First-principles data

Calculations on CuF3 (R-3, rhombohedral) with r2SCAN+rVV10 yield a calculated band gap of 1.76 eV.
When Mn2F5 (phase not stated) is measured, the density is 3.86 g/cm³ (powder, directly measured, not X-ray). With r2SCAN+U, we obtain for Mn2F5 (C2221, orthorhombic) a density of 3.96 g/cm³ and an energy above competing phases of 6 meV/atom.